Simulation summary

DFT (r2SCAN) predicts that La5Ni2Pd5 (C2/m) has a states at the Fermi level of 0.68 per eV per atom.
DFT (r2SCAN) predicts that YSc2MgCu4 (R-3m) has a states at the Fermi level of 0.60 per eV per atom.
DFT (r2SCAN) gives L21 Pd2ZrAl a states at the Fermi level of 0.64 per eV per atom.
DFT (r2SCAN) predicts that LaNi2SnN (Cmcm) has a states at the Fermi level of 0.55 per eV per atom.
DFT (r2SCAN) gives ordered LaGe0.75Si0.25 (Pmm2) a states at the Fermi level of 0.52 per eV per atom.
DFT (r2SCAN) gives Hf3Ir2Zn (P4/mmm) a states at the Fermi level of 0.56 per eV per atom.
DFT (r2SCAN) predicts that SrPd2ZnAl (I-4m2) has a states at the Fermi level of 0.39 per eV per atom.
DFT (r2SCAN) gives Mg2TiRh5B2 (P4/mbm) a states at the Fermi level of 0.23 per eV per atom.
DFT (r2SCAN) predicts that Ba4YBi3O12 (Im-3m) has a states at the Fermi level of 0.19 per eV per atom.
DFT (r2SCAN) gives SrRuO3 (C2/c) a states at the Fermi level of 0.33 per eV per atom.
DFT (r2SCAN) predicts that VPd5Al (P4/mmm) has a states at the Fermi level of 0.35 per eV per atom.
DFT (r2SCAN) predicts that Cu3Se2 (R3m) has a states at the Fermi level of 0.55 per eV per atom.
DFT (r2SCAN) predicts that Fe2CoPt6 (Fmmm) has a states at the Fermi level of 0.45 per eV per atom.
DFT (r2SCAN) predicts that TaNi2B2 (Cmc21) has a states at the Fermi level of 0.48 per eV per atom.
DFT (r2SCAN) predicts that Mn4Pt15Zn (P4/mmm) has a states at the Fermi level of 0.75 per eV per atom.
DFT (r2SCAN) gives NiZnP (F-43m) a states at the Fermi level of 0.42 per eV per atom.